Simulation summary

1. Al8Mo3 (space group C2/m, no. 12): PBEsol, quasi-harmonic to first order average linear thermal expansion coefficient at 300 K (PBEsol) 8.5 ppm/°C, PBEsol mean coefficient of linear thermal expansion (CLTE) between 300 and 1000 K 9.3 ppm/°C, average Grüneisen parameter at 300 K (PBEsol) 1.54, PBEsol thermal pressure coefficient at 300 K 3.71 MPa/K
2. NbMo3 (space group Fm-3m): r²SCAN E_f -0.09 eV atom⁻¹
3. half-Heusler PtSbSc: r²SCAN mean atomic volume 21.4 Å³/atom
4. S2SeTa (space group P2_1/m, no. 11): vdW-DF3-opt2 E_f -0.82 eV atom⁻¹
5. Mg2Na2RbSb4 (space group P4/nmm, no. 129): r²SCAN magnetization M 0.00 μB per atom
6. Y2C2I (space group C2/m): r²SCAN+rVV10 mean atomic volume 20.6 Å³/atom
7. Li2TiS3 (space group Fddd): HSE calculated smallest direct gap 1.59 eV
8. Li2O6TiW (space group R3, no. 146): r²SCAN mass per unit volume 5.41 g cm⁻³, formation energy with respect to competing phases 21 meV atom⁻¹, cohesive energy of the solid 5.96 eV atom⁻¹
9. AsCa3Cl3 (space group Pm-3m, no. 221): r²SCANh E_f -2.34 eV atom⁻¹
10. Ca2ClCu2 (space group P6_3/mmc, no. 194): r²SCAN+rVV10 max. eigenvalue of the ωp tensor 5.11 eV, ħω_p,max − ħω_p,min 4.37 eV
11. BIrSr (space group Cmce, no. 64): r²SCAN, from the Fermi surface direction-averaged plasma frequency 2.47 eV
12. As5Sb3Si4Zn4 (space group P1, no. 1): r²SCAN electron effective mass 0.15 m0
13. CsNaS (space group P4/nmm, no. 129): DD-r²SCANH with spin-orbit coupling calculated band gap 4.66 eV
14. BeH4Zn (space group C222_1, no. 20): r²SCAN+rVV10 magnetization M 0.00 μB per atom
15. Se3Ti (space group Cmcm, no. 63), temperature: 600: scattering in proportion to the density of states in r²SCAN with spin-orbit coupling thermoelectric power of the undoped compound at 600 K, with relaxation time inversely proportional to the density of states 15 μV/K
16. O12Pb2Si5 (space group I-4, no. 82): r²SCAN, of the electrons alone, at long wavelengths RI 1.623, refractive index anisotropy (Δn) 0.001